O vacancy with one H inside, in amorphous InGaO (cation ratio In:Ga = 2:1), EF − E_CBM = 0, vs. ½O₂ and ½H₂; DFT (r2SCAN) (remark: a learned potential made the glass; not checked against measurements); site-to-site standard deviation of the formation energy in charge state +1: 0.33 eV
clean Ge(001)-(2×1), reaction BH3(g) → BH2* + H* (dissociative adsorption) at the two atoms of one dimer (bare Ge and bare Ge), 2.56 nm² surface cell; r2SCAN+rVV10 (remark: not checked against measurements); precursor-state adsorption energy before reaction (negative = bound): -1.48 eV
N on O's site in amorphous In-Ga-Zn oxide (In:Ga:Zn = 5:1:3), mean over sites; DFT (r2SCAN) (remark: a learned potential made the glass; not checked against measurements, and a related check on crystals missed; the sites that gave a value needn't be typical); O vacancy filling energy relative to ½N₂ (q = 0 empty, q = -1 filled, EF at the CBM, negative if exothermic): 0.74 eV; O vacancy filling energy relative to ½N₂ (q = +2 empty, q = -1 filled, EF at the CBM, negative if exothermic): 1.67 eV
aqueous Ge-Si oxidation by CH3CO3H (SiGe cluster model: Ge(SiH₃)₂(OH)-SiH₃), 3 extra explicit H2O, [etchant] = 1 M, multistep oxidation pathway; ωB97M-V/C-PCM//B3LYP-D4 (remark: this method missed its lab check; the vibrations don't confirm a saddle); activation free energy from the separated reactants to the first transition state (Si–O bond formation) at 25 °C: 79.9 kJ mol⁻¹
gas-phase reaction GeCl2(NH3) → GeCl2 + NH3; a collision-limit estimate on ωB97M(2)//PBE0-D3(BJ) (remark: not checked against measurements); log₁₀ of the upper-bound high-pressure-limit rate coefficient in s⁻¹ at 200 °C: 7.8; log₁₀ of the upper-bound high-pressure-limit rate coefficient in s⁻¹ at 300 °C: 9.3; log₁₀ of the upper-bound high-pressure-limit rate coefficient in s⁻¹ at 400 °C: 10.4
Ru (P6₃/mmc), Zr on Ru's site at the I2 stacking fault on (0001); DFT (r2SCAN); QTAIM charge of Zr in the site adjacent to the fault plane: 1.60 e; nearest-neighbour distance of Zr at the site closest to the fault plane: 2.744 angstrom; zirconium Bader net charge away from the fault (bulk-like site): 1.57 e; nearest-neighbor distance of Zr far from the fault: 2.709 angstrom; relaxation volume far from the fault: 6.9 Å^3
InGaZnO₄ in the amorphous state, O atom (bonded to 1 In and 3 Zn; 2.93 Å from the defect) at an O vacancy holding one H (charge -1; as H on metal; the missing O was bonded to 2 Ga and 1 Zn; nearest metals Zn at 1.6 Å, Ga at 1.8 Å, Ga at 1.9 Å, Zn at 3.2 Å and In at 3.3 Å); LAK on r2SCAN geometries (remark: such values missed their lab check; a learned potential made the glass; it may ionize in a larger cell; metals trap two of the electrons, and in HSE06 such forms are almost never as stable as charge +1); C_Q(¹⁷O): -1.81 MHz
Li–Pt pair (neutral atoms, isolated), lowest-energy electronic solution found, vs. two non-interacting atoms; scalar-relativistic ωB97M-V (remark: not checked against measurements; lacks spin-orbit coupling, which matters here); interatomic potential at 0.7 Å: 124.0 eV; interatomic potential at 0.8 Å: 74.28 eV; interatomic potential at 0.9 Å: 44.82 eV; interatomic potential at 1 Å: 27.07 eV; interatomic potential at 1.1 Å: 16.31 eV; interatomic potential at 1.2 Å: 9.727 eV
Al3Sc, open step along [11-2] on the (111) surface, L12 structure, unreconstructed, one layer high, from the vicinal (132) surface with terraces 5.8 Å wide, lowest-energy edge termination in PBEsol at midway chemical potentials, whose least coordinated atom is Sc with 6 neighbours, with 0.33 more Sc atoms per period than the crystal and its terraces would have; RPBE on rescaled PBEsol geometries (remark: the same calculation in r2SCAN+rVV10 missed its lab check); step formation energy per period at chemical potentials midway between the elemental limits: 1188 meV; formation energy per unit length of step edge (chemical potentials centered between the pure-element bounds): 117.3 meV/Å; ledge energy per edge period in equilibrium with a pure aluminum reservoir: 1478 meV; ledge energy per edge period in equilibrium with a pure scandium reservoir: 899 meV
aqueous [Co(C2H6O7P2)(H2O)4]⁺, octahedral, singlet, ligand bound by 2 phosphoryl O, protonated at alcohol O and phosphoryl O ×2; ligand, in any protonation state: 1-hydroxyethane-1,1-diphosphonate; B3LYP-D4/C-PCM with no outer waters; O–H bond length for the most positively charged H: 0.974 angstrom; zero-point vibrational energy: 559.9 kJ mol⁻¹; CN_Co: 6
an isolated pair of neutral Ge and Xe atoms, lowest electronic state found, relative to the separate atoms; scalar-relativistic Hartree-Fock (remark: not checked against measurements); interatomic potential at 0.7 Å: 845.5 eV; interatomic potential at 0.8 Å: 517.3 eV; interatomic potential at 0.9 Å: 320.5 eV; interatomic potential at 1 Å: 205.5 eV; interatomic potential at 1.1 Å: 136.8 eV; interatomic potential at 1.2 Å: 93.90 eV
substitutional Si on the W site in freestanding 2H-WSe₂ monolayer; dielectric-dependent range-separated hybrid r2SCAN (remark: such values missed their lab check); (-/2-) double acceptor level above the valence band: 2.31 eV; (-/2-) double acceptor level below the conduction band: 0.27 eV; Fermi-level position of the -1/-2 charge-state transition, with the vacuum level as zero: -3.46 eV
SiO₂ (amorphous, surface OH: 4.1 nm⁻²), band of the rock of CH3 bonded to C (mixed with the C-C stretch of CH3 bonded to C; rock of CH3 bonded to N; the lower in wavenumber of 2 such; 2 modes per cell) at the reacting site after the step O-H* + O-Hf(NEtMe)3* → (O)2Hf(NEtMe)2* + HNEtMe (earlier: Hf(NEtMe)4 binds at O-H and loses NEtMe as HNEtMe), cell area 1.5 nm²; DFT (PBEsol) (remark: such values missed their lab check in r2SCAN+rVV10; one small patch, and a learned potential made the glass; the product may have lower forms); ω_harm (intensity-weighted mean): 886 cm-1
In₂O₃ in the amorphous state, H atom (neighbours In at 1.84 Å (which has 5 O), In at 1.99 Å (4 O); nearest O at 2.50 and 2.59 Å) at interstitial H (charge -1; as H on metal; nearest metals In at 1.8 Å, In at 2.0 Å, In at 2.8 Å, In at 3.2 Å and In at 3.3 Å); DFT (r2SCAN) (remark: such values missed their lab check, which had only other elements; a learned potential made the glass; usually not the lowest form at this charge); ²H quadrupolar coupling constant (C_Q): 0.044 MHz; EFG asymmetry parameter η: 0.66
substitutional Pt on the Ti site in amorphous TiN, sample mean, one value per site; RPBE on r2SCAN geometries (remark: not checked against measurements; a learned potential made the glass; sites were chosen for an easy hop of the host's atom); migration energy for exchange with a neighbouring Ti vacancy: 0.47 eV
a free-standing (101) film of 8 cation layers cut from polar orthorhombic (Pca21) ZrO2, polar axis c, with 3 HF taken up on each face per 37 Å² cell; r2SCAN+rVV10 (remark: not checked against measurements; it may have no barrier to the lower form; only metastable); vertical distance from cation layer 7 to cation layer 8, counted from the surface with positive bound charge: 1.814 angstrom